Simulation summary

the aqueous cleavage of the Si-O bond of SiF3-OSiH3 (a cluster model of SiO2) by H2SO4, 3 further explicit waters, etchant at 1 mol/L, its parts already together, associative path
functional: PBE0-D3(BJ)/SMD//B3LYP-D4
remark: this method missed its lab check
Gibbs energy of the reactant complex relative to the separated reactants (25 °C): 36.7 kJ/mol
Gibbs energy of the first intermediate relative to the separated reactants (adduct, 25 °C): 44.8 kJ/mol
Gibbs energy of the second intermediate relative to the separated reactants (adduct, 25 °C): 63.5 kJ/mol
Gibbs energy of the third transition state relative to the separated reactants (Si-O breaks, 25 °C): 68.4 kJ/mol
Gibbs energy of the product complex relative to the separated reactants (25 °C): 56.3 kJ/mol

the aqueous oxidation of the Si-Si bond of SiF-Si across the dimer of a nine-atom cage cut from Si(100) and capped with H (a cluster model of silicon) by H2O2, 3 further explicit waters, etchant at 1 mol/L, multistep oxidation
functional: r2SCAN-D4/SMD//B3LYP-D4
remark: this method missed its lab check
Gibbs energy of the reactant complex relative to the separated reactants (25 °C): 29.4 kJ/mol
Gibbs energy of the intermediate relative to the separated reactants (adduct, 25 °C): 47.8 kJ/mol
Gibbs energy of the second transition state relative to the separated reactants (Si-O forms, Si-Si breaks, O-O breaks and 2 H transfers, 25 °C): 40.6 kJ/mol
Gibbs energy of the product complex relative to the separated reactants (25 °C): -479.3 kJ/mol

aqueous cleavage of the Hf-O bond of Hf(OH)3-OY(OH)2(H2O) (a cluster model of doped or mixed HfO2) by HF2⁻, pathway with the entering group first bound to the metal, at 1 M etchant with 3 more explicit waters
functional: LC-ωPBE-D3(BJ)/SMD//B3LYP-D4
remark: this method missed its lab check; includes the metal's uptake of water; the metal may hold too few waters; forms with a further bridge, which can be much lower, were left out
Gibbs energy of the reactant complex relative to the separated reactants (25 °C): -94.7 kJ/mol
Gibbs energy of the first transition state relative to the separated reactants (Hf-F forms, 25 °C): -64.9 kJ/mol
Gibbs energy of the first intermediate relative to the separated reactants (with the bond whole and a new group other than water on the metal, 25 °C): -145.3 kJ/mol
Gibbs energy of the second transition state relative to the separated reactants (H transfer, 25 °C): -109.3 kJ/mol
Gibbs energy of the second intermediate relative to the separated reactants (with the bond whole and a new group other than water on the metal, 25 °C): -112.7 kJ/mol
Gibbs energy of the product complex relative to the separated reactants (25 °C): -155.3 kJ/mol

breaking of the Si–N bond by an aqueous OH⁻ ion in a Si(OSiH3)(NH2)2-NHSiH3 cluster representing silicon oxynitride, 3 additional explicit water molecules, 1 M etchant, associative mechanism
functional: PBE0-D3(BJ)/SMD//B3LYP-D4
remark: this method missed its lab check
Gibbs energy of the reactant complex relative to the separated reactants (25 °C): 24.8 kJ/mol
Gibbs energy of the first transition state relative to the separated reactants (Si-O forms, 25 °C): 57.8 kJ/mol
Gibbs energy of the first intermediate relative to the separated reactants (adduct, 25 °C): 18.0 kJ/mol
Gibbs energy of the second transition state relative to the separated reactants (H transfer, 25 °C): 50.4 kJ/mol
Gibbs energy of the second intermediate relative to the separated reactants (adduct, 25 °C): 54.4 kJ/mol
Gibbs energy of the product complex relative to the separated reactants (25 °C): -20.6 kJ/mol

Si–N bond-breaking reaction of Si(NH2)2F-NHSiH3 (a cluster representing silicon nitride) with F⁻ and NH4⁺ in water, associative route in 1 M pre-associated etchant with 3 extra explicit solvent waters
functional: LC-ωPBE-D3(BJ)/SMD//B3LYP-D4
remark: this method missed its lab check
Gibbs energy of the reactant complex relative to the separated reactants (25 °C): 22.2 kJ/mol
Gibbs energy of the first transition state relative to the separated reactants (Si-F forms, 25 °C): 34.3 kJ/mol
Gibbs energy of the first intermediate relative to the separated reactants (adduct, 25 °C): 13.2 kJ/mol
Gibbs energy of the second transition state relative to the separated reactants (H transfer, 25 °C): 30.5 kJ/mol
Gibbs energy of the second intermediate relative to the separated reactants (adduct, 25 °C): 24.7 kJ/mol
Gibbs energy of the third transition state relative to the separated reactants (Si-N breaks, 25 °C): 35.8 kJ/mol

aqueous cleavage of the Si-N bond of Si(NH2)3-NHSiH3 (a cluster model of silicon nitride) by water (helped by NH4⁺), 3 additional explicit water molecules, 1 M etchant, associative mechanism
functional: r2SCAN-D4/SMD//B3LYP-D4
remark: this method missed its lab check
Gibbs energy of the reactant complex relative to the separated reactants (25 °C): 7.6 kJ/mol
Gibbs energy of the first transition state relative to the separated reactants (Si-O forms and H transfer, 25 °C): 37.5 kJ/mol
Gibbs energy of the first intermediate relative to the separated reactants (adduct, 25 °C): -16.8 kJ/mol
Gibbs energy of the second transition state relative to the separated reactants (H transfer, 25 °C): -12.0 kJ/mol
Gibbs energy of the second intermediate relative to the separated reactants (adduct, 25 °C): -36.4 kJ/mol
Gibbs energy of the third intermediate relative to the separated reactants (adduct, 25 °C): -31.1 kJ/mol

hydrolysis of the Si–O bond of SiF3-OH in aqueous solution, associative reaction in pure water with 3 more waters included explicitly
functional: PBE0-D3(BJ)/SMD//B3LYP-D4
remark: this method missed its lab check
Gibbs energy of the reactant complex relative to the separated reactants (25 °C): 7.0 kJ/mol
Gibbs energy of the first transition state relative to the separated reactants (Si-O forms, 25 °C): 15.5 kJ/mol
Gibbs energy of the first intermediate relative to the separated reactants (adduct, 25 °C): 6.1 kJ/mol
Gibbs energy of the second intermediate relative to the separated reactants (adduct, 25 °C): 6.9 kJ/mol
Gibbs energy of the third transition state relative to the separated reactants (H transfer, 25 °C): 6.6 kJ/mol
Gibbs energy of the third intermediate relative to the separated reactants (adduct, 25 °C): 8.3 kJ/mol

the aqueous cleavage of the Ge-H bond of GeH(GeH3)2-H (a cluster model of germanium) by NH3, 3 further explicit waters, etchant at 1 mol/L, direct path with no adduct
functional: ωB97M-V/SMD//B3LYP-D4
remark: this method missed its lab check
Gibbs energy of the reactant complex relative to the separated reactants (25 °C): 27.0 kJ/mol
Gibbs energy of the intermediate relative to the separated reactants (with the bond broken and a new group on the center, 25 °C): 165.5 kJ/mol
Gibbs energy of the second transition state relative to the separated reactants (2 H transfers, 25 °C): 174.2 kJ/mol
Gibbs energy of the product complex relative to the separated reactants (25 °C): 50.1 kJ/mol